Calculated properties

Within r2SCAN fit to orders, MnCoBaOS₂ [P2₁/m] (transition: Néel) is found to have a Weiss constant from a fit to ordered spin states of -1220 K, a width of the magnon spectrum from mapping the energies of magnetic orders onto a spin model of 97 meV and a spin-wave velocity v_sw from exchange constants fitted to different magnetic orders of 34.6 km s⁻¹.
Within r2SCAN+rVV10, K4MgP2 [R-3m] is found to have a total magnetic moment per atom of 0.00 Bohr magnetons per atom.
Within DFT-r2SCAN, NaBH₄S₄ [I4̄] is found to have a cell volume per atom of 18.2 Å3/atom.
Cu₂RbBr₃ [Cmcm] was studied in HSEsol, where its total magnetic moment per atom equals 0.00 Bohr magnetons per atom.
BiSn₃Cs₃ [R3m] was studied in r2SCAN+rVV10, where its crystallographic density D_x equals 4.71 g/cm3, its E_compound − E_competing phases equals 59 meV/atom and its atomization energy per atom equals 2.56 eV atom⁻¹.
Os₅NiLu₃ [R3̄m] was studied in DFT-PBE, where its crystallographic density D_x equals 16.50 g/cm3, its E_compound − E_competing phases equals 15 meV/atom, its atomization energy per atom equals 6.95 eV atom⁻¹ and its density of states at the Fermi level equals 0.85 per eV per atom.
Within r2SCAN+rVV10, caesium tin bromide (CsSnBr₃) [P2₁/c] is found to have a crystallographic density D_x of 4.30 g/cm3, an E_compound − E_competing phases of 0 meV/atom and an atomization energy per atom of 3.09 eV atom⁻¹.
scheelite-type rubidium metaperiodate was studied in DFT-HSE06, where its calculated VBM–CBM gap equals 4.34 eV.
ordered Cs₁.₂₅Na₀.₇₅Se [R3] was studied in DFT-PBE, where its formation energy equals -1.03 eV atom⁻¹.
TaTi₃C₂N₂ [R3̄m] was studied in DFT-PBE, where its calculated VBM–CBM gap equals 0.00 eV.
Mn₂ZrSi₂ [I4/mmm] was studied in DFT-r2SCAN, where its formation energy equals -0.62 eV atom⁻¹.
Within r2SCAN+rVV10, TlF2 [P21/c] is found to have a G of 14 GPa and a modulus of elasticity in tension of 37 GPa.
Within DFT-r2SCAN, CoNi₂TeO₆ [R3̄] is found to have a formation energy of -1.17 eV atom⁻¹.
ordered LaIn₀.₅Al₀.₅O₃ [R3̄] was studied in DFT-r2SCAN, where its crystallographic density D_x equals 6.88 g/cm3, its E_compound − E_competing phases equals 44 meV/atom and its atomization energy per atom equals 6.25 eV atom⁻¹.
Cu₂LiPS₄ [I4̄] (nonmagnetic calculation) was studied in DFT-r2SCAN, where its formation energy equals -0.59 eV atom⁻¹.
ordered Cs₀.₄K₀.₆ZnAs [Cm] was studied in r2SCAN+rVV10, where its total magnetic moment per atom equals 0.00 Bohr magnetons per atom.